When Zn at the (11-23)[1-100] symmetric tilt grain boundary in hcp Ru (1.21 solute atoms per nm²) is calculated with DFT (PBEsol) (remark: the same calculation in r2SCAN missed its lab check), the minimum segregation energy over all sites, relative to the most stable bulk Ru site (negative if bound) is -0.92 eV.